DFT results

TaNO (C2/m, monoclinic), (001) surface, 6.4 Å film; DFT (PBE) (remark: doubtful: it includes the strain energy of another functional's geometry); surface energy 1.09 J/m^2
Ge2CSi5 (Pm); DFT (PBEsol); density of electronic states g(E) within roughly 0.4 eV on either side of the Fermi level 0.148 states/eV per atom; formation energy referenced to the Amm2 phases of Ge$_3$Si$_5$ and C$_3$Si$_5$ 178.5 meV atom⁻¹
YPt$_2$Si$_2$ (P4/nmm, tetragonal), neutral Pt on the Y site (PtY), 30-atom cell; DFT (PBEsol) (remark: doubtful: the average over energy may be far from the value at the Fermi level itself, and can even change the other way); density of electronic states g(E) within roughly 0.4 eV on either side of the Fermi level 0.409 states/eV per atom
L11 PtCu (R-3m), (10-10) surface, 6.2 Å film; DFT (PBEsol); surface energy 2.15 J/m^2
Ga2NP (P3m1), S substituting for P, under -4.5% of biaxial strain in the (0001) plane, 25% S; revPBE; density of electronic states g(E) within roughly 0.4 eV on either side of the Fermi level 0.143 states/eV per atom
TiTaAlC (P-3m1, trigonal); DFT (PBE); cell length a 3.079 Å; unit-cell edge length c 13.86 Å
YScO3 (R3c), neutral Y-on-Sc antisite, 30-atom cell, from the pure elements; PET-OMat-S (machine-learned potential); E$_{form}$ 0.23 eV
In2GaAsSb2 (Imm2), (010) surface, 13.5 Å film; DFT (r2SCAN); CBM depth below vacuum 4.46 eV
ZnSnO$_3$ (C2/m, monoclinic), (100) surface, 6.3 Å film; SevenNet-0 (machine-learned potential); surface energy 0.54 J/m^2
SiP, neutral P vacancy defect (VP) (site 1 of 3) in a sheet, 36-atom cell; DFT (PBEsol); computed largest energy gap near the Fermi level 0.637 eV; computed energy gap between occupied and unoccupied states 0.000 eV
FeB-type TiSi (Pnma), (001) surface, 12.4 Å film; BLYP (remark: doubtful: it includes the strain energy of another functional's geometry); surface energy 1.92 J/m^2
4H-Ag, (10-10) surface, 9.9 Å film; DFT (PBE) (remark: doubtful: it includes the strain energy of another functional's geometry); surface energy 0.75 J/m^2; vs measured: Ag (Fm-3m): mean surface energy 1.14 J/m²